First-principles data

Nb5Zr [No. 123] by r2SCAN meta-GGA → energy of formation 0.04 eV per atom
O10Pb2Ta3Tl [No. 63] by r2SCAN meta-GGA → energy of formation -2.46 eV per atom